Simulation summary

Al4Pt2Ru(11-20) surface [#166], 10.5 Å thick film
functional: hybrid DFT (HSE06)
N(E) within ~0.2 eV of EF: 0.321 states/eV per atom

monoclinic GeO2 [P21/c], (001) surface, 4.4 Å film
functional: DFT (r2SCAN)
calculated band gap: 2.30 eV
expt.: bulk GeO2 (rutile, P42/mnm): band gap = 4.68 eV